{"compound": "amorphous InGaZnO4", "system": "O atom (bonded to 2 In and 1 Ga at 1.79 to 2.18 Å), undefected host, quenched structure no. 7", "method": "r2SCAN with semicore states", "remark": "such values missed their lab check; a learned potential made the glass", "quadrupole coupling C_Q of ¹⁷O [MHz]": 3.59}